First-principles data

Compound	Space group	Method	Result
Sc3ZrPt2	No. 26	r2SCAN	states at the Fermi level per eV per atom of its element (Sc 3d) 0.87; states at the Fermi level per eV per atom of its element (Zr 4d) 1.02; states at the Fermi level per eV per atom of its element (Pt 5d) 0.14
MoNi2Au	No. 123	r2SCAN	states at the Fermi level per eV per atom of its element (Mo 4d) 0.80; states at the Fermi level per eV per atom of its element (Ni 3d) 0.61; states at the Fermi level per eV per atom of its element (Au 5d) 0.15
Ti4Bi2N	I4/mmm	r2SCAN	states at the Fermi level per eV per atom of its element (Ti 3d) 0.71; states at the Fermi level per eV per atom of its element (Bi 6s) 0.019; states at the Fermi level per eV per atom of its element (Bi 6p) 0.26; states at the Fermi level per eV per atom of its element (N 2p) 0.084
Ba2TiIrO6	No. 225	r2SCAN	states at the Fermi level per eV per atom of its element (Ba 5d) 0.043; states at the Fermi level per eV per atom of its element (Ti 3d) 0.057; states at the Fermi level per eV per atom of its element (Ir 5d) 1.66; states at the Fermi level per eV per atom of its element (O 2p) 0.22
SnSi23	No. 223	r2SCAN	states at the Fermi level per eV per atom of its element (Sn 5s) 0.035; states at the Fermi level per eV per atom of its element (Sn 5p) 1.45; states at the Fermi level per eV per atom of its element (Si 3p) 0.11
Mg2Rh2Ga3	No. 12	r2SCAN	states at the Fermi level per eV per atom of its element (Rh 4d) 0.37; states at the Fermi level per eV per atom of its element (Ga 4s) 0.051; states at the Fermi level per eV per atom of its element (Ga 4p) 0.33
BaMg2NiGa	P4/mmm	r2SCAN	states at the Fermi level per eV per atom of its element (Ba 5d) 0.53; states at the Fermi level per eV per atom of its element (Ni 3d) 0.31; states at the Fermi level per eV per atom of its element (Ga 4s) 0.012; states at the Fermi level per eV per atom of its element (Ga 4p) 0.30
Mg2IrCu3	R-3m	r2SCAN	states at the Fermi level per eV per atom of its element (Ir 5d) 0.50; states at the Fermi level per eV per atom of its element (Cu 3d) 0.14
Ni7Pt5	P2	r2SCAN	states at the Fermi level per eV per atom of its element (Ni 3d) 0.86; states at the Fermi level per eV per atom of its element (Pt 5d) 0.51
Sc3CoAu	Fmmm	r2SCAN	states at the Fermi level per eV per atom of its element (Sc 3d) 0.71; states at the Fermi level per eV per atom of its element (Co 3d) 0.26; states at the Fermi level per eV per atom of its element (Au 5d) 0.086
Tb2BiO2	I4/mmm	r2SCAN	states at the Fermi level per eV per atom of its element (Tb 5d) 0.053; states at the Fermi level per eV per atom of its element (Bi 6s) 0.014; states at the Fermi level per eV per atom of its element (Bi 6p) 0.42; states at the Fermi level per eV per atom of its element (O 2p) 0.011
Sr2RhGa3	No. 194	r2SCAN	states at the Fermi level per eV per atom of its element (Sr 4d) 0.35; states at the Fermi level per eV per atom of its element (Rh 4d) 0.42; states at the Fermi level per eV per atom of its element (Ga 4s) 0.035; states at the Fermi level per eV per atom of its element (Ga 4p) 0.43
Ti2Sb	No. 62	r2SCAN	states at the Fermi level per eV per atom of its element (Ti 3d) 1.01; states at the Fermi level per eV per atom of its element (Sb 5s) 0.006; states at the Fermi level per eV per atom of its element (Sb 5p) 0.063
Ba3PtO5	No. 127	r2SCAN	states at the Fermi level per eV per atom of its element (Ba 5d) 0.074; states at the Fermi level per eV per atom of its element (Pt 5d) 2.04; states at the Fermi level per eV per atom of its element (O 2p) 0.85
ZrCu2Cd	No. 225	r2SCAN	states at the Fermi level per eV per atom of its element (Zr 4d) 0.82; states at the Fermi level per eV per atom of its element (Cu 3d) 0.088; states at the Fermi level per eV per atom of its element (Cd 4d) 0.013
YFe2Si2B	No. 123	r2SCAN	states at the Fermi level per eV per atom of its element (Y 4d) 0.34; states at the Fermi level per eV per atom of its element (Fe 3d) 0.68; states at the Fermi level per eV per atom of its element (Si 3p) 0.10; states at the Fermi level per eV per atom of its element (B 2p) 0.13